Relaxed structures from a DFT study of Nb on Si's site at the C core of the 30° Shockley partial in SiC (F-43m)

They can include metastable forms and reference structures, such as a clean host or a free molecule. Learned potentials proposed many of the starting structures, and made any amorphous part.

The defect in the dipole's cell (C288NbSi287, charge -1, net moment 2 μB), relaxed in r2SCAN:
576
Lattice="16.4965 -15.1155 0.7512 15.6266 15.1155 -0.6638 0 0 12.3218" pbc="T T T"
C 9.609 7.231 -0.271
Si 20.34 5.344 -0.169
C 20.322 7.222 -0.175
Si 11.404 7.854 -0.189
Si 22.092 7.856 -0.23
C 11.423 9.749 -0.169
C 16.853 2.197 -0.057
Si 13.275 2.826 -0.092
C 13.225 4.713 -0.144
C 18.572 4.713 -0.127
Si 15.004 5.336 -0.124
C 14.986 7.223 -0.134
Si 16.765 7.846 -0.131
C 16.768 9.73 -0.105
Si 13.218 10.37 -0.108
Si 18.544 10.35 -0.126
C 18.56 12.227 -0.075
Si 11.678 0.304 0.03
C 13.266 12.262 -0.036
Si 15.065 12.896 -0.017
C 9.99 -0.355 0.086
Si 9.99 -2.25 0.211
Si 20.631 -2.187 0.178
C 22.52 -5.331 0.319
C 8.281 -3.019 0.327
C 24.32 -2.759 0.333
C 6.463 -5.396 0.45
Si 8.258 -4.83 0.352
Si 24.313 -4.679 0.388
Si 4.702 -2.276 0.511
C 4.713 -0.426 0.554
Si 26.147 -2.173 0.653
Si 3.06 0.304 0.744
C 31.677 -0.323 0.849
Si 29.925 0.317 0.9
C 3.247 2.201 0.932
C 26.302 -0.285 0.955
Si 5.064 2.829 1.007
C 7.433 -0.557 1.063
Si 26.523 2.894 1.137
C 5.101 4.725 1.068
C 26.546 4.764 1.169
Si 6.913 5.327 1.198
Si 8.711 7.877 1.243
C 8.787 2.155 1.331
C 24.752 2.347 1.256
C 10.53 4.708 1.331
Si 22.995 5.386 1.285
C 22.985 7.253 1.292
Si 10.572 2.814 1.387
Si 21.27 2.844 1.399
C 15.904 4.711 1.424
C 21.236 4.727 1.362
Si 12.317 5.336 1.381
Si 17.678 5.338 1.414
C 12.306 7.228 1.364
C 17.659 7.223 1.405
Si 19.434 7.849 1.377
Si 14.093 7.851 1.403
C 14.105 9.742 1.431
C 19.432 9.731 1.398
Si 15.891 10.367 1.447
C 23.086 -0.309 1.489
Si 9.004 0.269 1.542
Si 19.599 0.319 1.548
C 14.181 2.197 1.471
C 19.515 2.205 1.462
Si 15.951 2.825 1.471
C 15.932 12.258 1.51
Si 17.72 12.889 1.497
C 12.526 -0.323 1.612
C 17.844 -0.318 1.581
Si 14.281 0.31 1.579
Si 24.725 0.527 1.592
C 14.401 -12.902 1.696
Si 16.186 -12.272 1.679
C 16.232 -10.382 1.738
Si 16.221 -4.718 1.74
C 16.173 -2.834 1.687
Si 12.609 -2.207 1.7
Si 17.942 -2.202 1.683
Si 18.02 -9.754 1.752
Si 12.691 -9.736 1.781
C 12.692 -7.857 1.796
C 18.034 -7.864 1.771
Si 14.467 -7.23 1.768
Si 19.822 -7.235 1.807
C 14.447 -5.347 1.752
C 19.812 -5.345 1.784
Si 10.889 -4.732 1.809
Si 21.598 -4.71 1.831
C 10.854 -2.85 1.768
C 21.556 -2.822 1.763
Si 7.373 -2.302 1.803
Si 23.332 -2.158 1.785
C 23.418 -7.88 1.923
Si 9.138 -7.25 1.892
C 9.127 -5.384 1.9
C 25.22 -5.327 1.965
Si 5.578 -4.758 2.007
C 5.586 -2.871 2.034
Si 27.026 -4.724 2.112
C 27.065 -2.831 2.188
Nb 5.853 0.287 2.183
Si 28.882 -2.216 2.263
C 2.188 -0.329 2.283
Si 0.44 0.314 2.329
C 29.027 -0.321 2.418
Si 27.294 0.324 2.505
C 27.378 2.225 2.646
C 6.023 2.318 2.587
Si 25.662 5.384 2.73
Si 7.85 2.791 2.815
Si 23.89 2.946 2.824
C 7.835 4.7 2.776
C 23.878 4.798 2.813
Si 9.62 5.34 2.844
C 9.616 7.243 2.81
Si 22.096 7.867 2.848
C 22.163 2.225 2.939
C 13.221 4.709 2.938
Si 20.342 5.348 2.91
C 14.987 7.224 2.946
C 20.325 7.229 2.905
Si 11.407 7.861 2.892
C 11.423 9.757 2.913
Si 22.221 0.332 3.039
C 11.483 2.187 2.969
C 16.856 2.198 3.022
Si 13.266 2.82 2.99
Si 18.618 2.83 2.997
C 18.574 4.715 2.953
Si 15.002 5.335 2.957
Si 16.768 7.849 2.95
C 16.775 9.737 2.976
Si 13.216 10.374 2.974
Si 18.555 10.362 2.958
C 13.259 12.265 3.047
C 18.588 12.25 3.013
C 15.191 -0.32 3.125
C 20.485 -0.31 3.116
Si 11.58 0.304 3.124
Si 16.944 0.312 3.107
Si 15.055 12.898 3.066
C 17.06 -12.905 3.209
Si 18.859 -12.275 3.228
C 13.511 -2.84 3.24
C 18.854 -2.832 3.249
Si 15.272 -2.205 3.214
C 9.78 -0.342 3.196
Si 13.529 -12.265 3.255
C 13.568 -10.376 3.305
C 18.908 -10.383 3.294
Si 15.348 -9.748 3.286
C 15.356 -7.861 3.304
Si 11.804 -7.234 3.347
Si 17.138 -7.233 3.307
C 11.787 -5.357 3.335
C 17.122 -5.347 3.29
Si 13.554 -4.721 3.291
Si 18.902 -4.717 3.307
Si 9.944 -2.217 3.299
Si 20.628 -2.193 3.264
Si 20.705 -9.755 3.354
C 10.034 -7.868 3.406
C 20.723 -7.86 3.363
Si 22.519 -7.233 3.435
C 22.522 -5.326 3.399
Si 8.221 -4.734 3.441
C 8.181 -2.817 3.43
C 24.331 -2.747 3.41
C 6.457 -5.374 3.529
Si 24.317 -4.675 3.467
Si 4.747 -2.251 3.649
Si 26.177 -2.184 3.73
Si 3.1 0.311 3.847
C 4.827 -0.389 3.868
C 31.651 -0.321 3.935
C 26.418 -0.317 4.047
Si 29.904 0.318 3.989
Si 24.772 0.526 3.955
C 3.257 2.211 4.011
Si 5.073 2.857 4.103
Si 26.537 2.901 4.222
C 5.1 4.742 4.163
C 26.552 4.769 4.249
C 24.781 2.341 4.341
Si 6.912 5.335 4.278
Si 8.711 7.881 4.323
C 8.761 2.142 4.432
C 10.523 4.7 4.413
C 21.234 4.729 4.442
Si 22.993 5.389 4.37
C 12.304 7.226 4.444
C 22.984 7.255 4.371
C 14.183 2.195 4.549
C 19.512 2.205 4.542
Si 10.559 2.801 4.48
Si 15.952 2.824 4.55
Si 21.266 2.845 4.482
C 15.904 4.71 4.504
Si 12.314 5.332 4.462
Si 17.677 5.337 4.494
C 17.657 7.221 4.486
Si 14.092 7.85 4.484
Si 19.432 7.846 4.458
C 14.105 9.741 4.51
C 19.429 9.725 4.482
Si 15.891 10.368 4.526
C 23.195 -0.272 4.594
Si 14.281 0.309 4.64
Si 19.587 0.319 4.638
C 15.929 12.258 4.587
Si 17.713 12.897 4.575
C 12.528 -0.327 4.658
C 17.837 -0.318 4.665
C 14.393 -12.901 4.778
Si 16.179 -12.269 4.76
C 16.23 -10.379 4.818
Si 18.018 -9.749 4.833
Si 14.468 -7.229 4.849
C 14.448 -5.347 4.834
Si 16.222 -4.718 4.821
C 10.856 -2.858 4.824
C 16.172 -2.835 4.769
C 21.573 -2.808 4.843
Si 12.61 -2.212 4.766
Si 17.94 -2.203 4.766
Si 8.915 0.266 4.803
Si 12.695 -9.734 4.862
C 12.694 -7.855 4.878
C 18.034 -7.86 4.852
Si 19.823 -7.23 4.89
C 9.127 -5.384 4.945
C 19.816 -5.339 4.865
Si 10.891 -4.737 4.875
Si 21.605 -4.701 4.912
Si 23.362 -2.14 4.873
C 23.419 -7.874 5.004
Si 9.138 -7.25 4.952
C 25.22 -5.324 5.046
Si 5.576 -4.775 5.1
Si 7.333 -2.293 5.084
Si 27.024 -4.724 5.197
C 5.579 -2.914 5.154
C 27.06 -2.831 5.282
Si 28.875 -2.209 5.352
C 2.165 -0.321 5.352
Si 0.429 0.318 5.4
Si 5.696 0.295 5.417
C 29.003 -0.314 5.521
Si 27.248 0.336 5.605
C 5.951 2.184 5.64
C 7.326 -0.487 5.676
C 27.377 2.23 5.732
Si 25.658 5.385 5.809
Si 7.801 2.765 5.887
Si 23.895 2.904 5.892
C 7.808 4.678 5.856
C 23.882 4.776 5.887
Si 9.607 5.325 5.926
C 9.609 7.233 5.89
Si 22.094 7.855 5.93
C 11.503 2.187 6.047
C 22.16 2.225 6.013
C 13.225 4.712 6.018
C 18.572 4.713 6.034
Si 15.004 5.337 6.037
Si 20.34 5.344 5.991
C 14.987 7.224 6.027
C 20.323 7.223 5.986
Si 16.767 7.849 6.031
Si 11.404 7.855 5.972
C 11.423 9.75 5.993
Si 18.549 10.36 6.037
Si 22.255 0.343 6.101
C 16.853 2.197 6.103
Si 13.274 2.824 6.07
Si 18.616 2.829 6.078
C 16.771 9.736 6.056
Si 13.217 10.37 6.054
C 18.567 12.247 6.092
C 13.264 12.262 6.126
Si 15.061 12.898 6.147
C 15.175 -0.32 6.205
C 20.502 -0.304 6.179
Si 11.665 0.3 6.192
Si 16.935 0.311 6.188
C 17.056 -12.901 6.287
Si 13.527 -12.265 6.34
Si 18.855 -12.268 6.306
C 13.502 -2.837 6.32
C 18.857 -2.83 6.327
Si 15.266 -2.205 6.294
Si 20.631 -2.187 6.339
C 9.968 -0.362 6.257
C 13.569 -10.376 6.387
C 18.906 -10.378 6.374
Si 15.348 -9.748 6.368
Si 20.701 -9.749 6.439
C 15.357 -7.861 6.386
C 20.721 -7.857 6.448
Si 11.801 -7.232 6.427
Si 17.138 -7.232 6.388
C 11.78 -5.353 6.415
C 17.124 -5.346 6.37
Si 13.55 -4.72 6.371
Si 18.904 -4.716 6.388
Si 9.989 -2.252 6.376
C 10.026 -7.857 6.484
Si 22.517 -7.234 6.518
C 22.52 -5.328 6.482
Si 8.255 -4.817 6.516
Si 24.314 -4.678 6.55
C 8.273 -2.995 6.502
C 24.321 -2.757 6.495
C 6.466 -5.399 6.61
Si 4.706 -2.236 6.712
Si 26.147 -2.173 6.814
C 4.724 -0.339 6.86
Si 3.037 0.319 6.925
C 31.668 -0.321 7.018
C 26.302 -0.285 7.116
Si 29.919 0.318 7.064
C 3.233 2.212 7.092
Si 5.056 2.825 7.166
C 5.098 4.718 7.238
Si 26.523 2.893 7.297
C 26.546 4.764 7.328
C 7.365 -0.504 7.427
C 24.751 2.346 7.416
Si 6.906 5.323 7.36
Si 22.996 5.383 7.444
Si 8.709 7.874 7.405
C 8.786 2.145 7.485
Si 10.569 2.81 7.547
C 10.526 4.703 7.491
C 21.236 4.726 7.522
Si 12.315 5.333 7.542
C 12.304 7.226 7.525
C 22.987 7.248 7.451
Si 19.433 7.847 7.537
C 23.085 -0.309 7.65
C 14.182 2.195 7.632
C 19.515 2.204 7.623
Si 15.952 2.824 7.632
Si 21.27 2.843 7.559
C 15.904 4.71 7.585
Si 17.677 5.337 7.574
C 17.658 7.222 7.566
Si 14.092 7.851 7.565
C 14.105 9.742 7.592
C 19.431 9.727 7.558
Si 15.891 10.368 7.608
C 17.844 -0.318 7.741
Si 9.003 0.266 7.718
Si 14.282 0.309 7.737
Si 19.599 0.319 7.709
C 15.93 12.259 7.672
Si 17.716 12.893 7.661
Si 16.182 -12.269 7.843
C 16.174 -2.834 7.847
Si 17.942 -2.202 7.844
C 12.528 -0.326 7.768
Si 24.725 0.527 7.752
C 14.398 -12.901 7.859
C 16.23 -10.38 7.9
Si 18.017 -9.751 7.917
Si 12.691 -9.737 7.941
C 18.032 -7.862 7.935
Si 14.467 -7.23 7.928
C 14.448 -5.348 7.912
C 19.811 -5.343 7.948
Si 16.221 -4.718 7.901
C 10.86 -2.857 7.925
C 21.556 -2.821 7.925
Si 12.613 -2.211 7.858
Si 23.332 -2.158 7.946
C 12.692 -7.857 7.956
Si 9.139 -7.254 8.049
Si 19.82 -7.232 7.973
Si 10.892 -4.737 7.967
Si 21.598 -4.709 7.993
Si 7.362 -2.312 7.986
C 23.416 -7.882 8.086
C 9.13 -5.389 8.055
C 25.219 -5.329 8.126
Si 5.579 -4.771 8.165
C 5.592 -2.901 8.193
Si 27.024 -4.726 8.273
C 27.063 -2.833 8.349
Si 5.797 0.27 8.292
Si 28.879 -2.216 8.425
C 2.178 -0.328 8.452
Si 0.434 0.315 8.498
C 29.023 -0.322 8.581
Si 27.291 0.324 8.667
C 5.991 2.15 8.692
C 27.377 2.225 8.808
C 7.815 4.665 8.934
Si 25.662 5.382 8.89
Si 7.822 2.744 8.953
Si 23.889 2.946 8.985
C 23.878 4.797 8.974
Si 9.608 5.321 9.005
C 9.608 7.229 8.971
Si 22.097 7.858 9.007
C 11.486 2.184 9.127
C 22.163 2.224 9.1
C 13.22 4.708 9.098
C 18.574 4.714 9.113
Si 15.002 5.334 9.118
Si 20.342 5.345 9.07
C 14.987 7.223 9.107
C 20.325 7.225 9.065
Si 16.768 7.849 9.111
Si 11.403 7.854 9.053
C 16.776 9.738 9.136
C 11.419 9.752 9.073
Si 13.214 10.371 9.135
Si 18.558 10.362 9.116
Si 22.22 0.332 9.2
C 16.857 2.198 9.182
Si 13.268 2.819 9.151
Si 18.618 2.829 9.158
C 13.256 12.263 9.208
C 18.598 12.254 9.168
Si 15.053 12.896 9.227
C 9.809 -0.349 9.348
C 15.193 -0.321 9.283
C 20.484 -0.31 9.277
Si 11.595 0.3 9.282
Si 16.945 0.312 9.267
C 17.057 -12.904 9.372
Si 13.527 -12.264 9.418
Si 18.855 -12.275 9.39
Si 15.346 -9.747 9.448
C 13.513 -2.841 9.4
C 18.853 -2.831 9.41
Si 15.273 -2.205 9.374
Si 20.627 -2.193 9.425
C 13.567 -10.376 9.467
C 18.905 -10.384 9.458
Si 20.703 -9.764 9.518
C 15.355 -7.86 9.467
C 20.722 -7.866 9.527
Si 11.804 -7.236 9.508
Si 17.136 -7.232 9.47
C 11.788 -5.36 9.495
C 17.121 -5.346 9.452
Si 13.555 -4.722 9.452
Si 18.901 -4.716 9.469
Si 9.953 -2.227 9.456
C 10.035 -7.871 9.565
Si 22.517 -7.237 9.598
C 22.521 -5.329 9.561
Si 8.227 -4.753 9.596
Si 24.316 -4.677 9.629
C 8.193 -2.846 9.581
C 24.329 -2.749 9.571
C 6.461 -5.389 9.684
Si 4.768 -2.253 9.777
Si 26.175 -2.186 9.892
C 4.939 -0.358 9.868
Si 3.143 0.297 9.978
C 31.646 -0.323 10.097
Si 24.77 0.526 10.117
C 26.416 -0.317 10.209
Si 29.901 0.318 10.152
C 3.262 2.193 10.165
Si 5.078 2.799 10.237
C 5.108 4.701 10.311
Si 26.536 2.901 10.384
C 26.551 4.769 10.411
Si 6.91 5.316 10.437
C 24.78 2.341 10.503
Si 22.992 5.387 10.533
C 22.984 7.253 10.533
Si 8.708 7.873 10.484
C 8.758 2.125 10.58
Si 10.557 2.796 10.634
Si 21.266 2.845 10.643
C 10.52 4.694 10.573
C 21.234 4.728 10.604
Si 12.312 5.329 10.622
C 12.302 7.223 10.605
C 17.657 7.219 10.646
Si 14.091 7.848 10.645
Si 19.431 7.842 10.617
C 19.428 9.719 10.64
C 14.185 2.196 10.709
C 19.511 2.205 10.704
Si 15.953 2.824 10.71
C 15.904 4.71 10.665
Si 17.677 5.336 10.654
C 14.104 9.739 10.67
Si 15.891 10.365 10.686
C 15.931 12.256 10.745
Si 17.718 12.89 10.73
C 12.54 -0.327 10.818
C 17.836 -0.317 10.826
C 23.194 -0.273 10.755
Si 14.288 0.309 10.801
Si 19.587 0.319 10.799
C 14.393 -12.902 10.94
Si 16.179 -12.27 10.923
C 16.172 -2.834 10.931
Si 12.614 -2.212 10.927
Si 17.939 -2.202 10.927
Si 8.955 0.252 10.938
C 16.229 -10.38 10.98
Si 18.017 -9.751 10.996
Si 12.694 -9.733 11.024
C 12.693 -7.855 11.04
C 18.033 -7.861 11.014
Si 14.467 -7.229 11.011
C 14.447 -5.346 10.996
C 19.815 -5.34 11.026
Si 10.892 -4.74 11.036
Si 16.221 -4.718 10.983
C 10.86 -2.86 10.983
C 21.572 -2.809 11.004
Si 23.361 -2.141 11.034
Si 9.139 -7.257 11.112
Si 19.821 -7.232 11.05
C 9.131 -5.396 11.102
Si 21.604 -4.703 11.073
C 23.417 -7.887 11.164
C 25.218 -5.329 11.207
Si 5.578 -4.788 11.249
Si 7.355 -2.333 11.214
C 5.589 -2.932 11.287
Si 27.022 -4.727 11.358
C 27.058 -2.834 11.443
Si 28.874 -2.21 11.513
C 2.187 -0.329 11.487
Si 5.744 0.252 11.502
Si 0.442 0.314 11.55
C 7.385 -0.528 11.733
C 29.002 -0.316 11.683
Si 27.247 0.336 11.767
C 5.969 2.152 11.804
C 27.377 2.23 11.894
Si 7.81 2.757 12.044
C 7.811 4.671 12.015
C 23.881 4.776 12.05
Si 25.657 5.386 11.972
Si 23.895 2.905 12.054
Si 9.608 5.323 12.087
C 11.504 2.19 12.206
C 22.16 2.226 12.175
Si 18.616 2.829 12.239
C 20.501 -0.304 12.34
Si 22.254 0.343 12.262
C 17.063 -12.906 12.445
C 15.176 -0.319 12.368
Si 16.935 0.311 12.35
Si 13.527 -12.265 12.501
Si 18.864 -12.28 12.463
C 13.568 -10.376 12.549
C 18.909 -10.388 12.531
Si 15.347 -9.748 12.529
C 15.357 -7.861 12.547
Si 17.138 -7.233 12.549
C 17.123 -5.346 12.531
Si 13.549 -4.718 12.534
Si 18.903 -4.716 12.548
C 13.502 -2.836 12.483
C 18.857 -2.83 12.488
Si 15.266 -2.203 12.456
Si 20.706 -9.763 12.588
C 10.025 -7.857 12.648
C 20.722 -7.866 12.601
Si 11.799 -7.231 12.59
C 11.778 -5.351 12.578
Si 22.517 -7.239 12.676
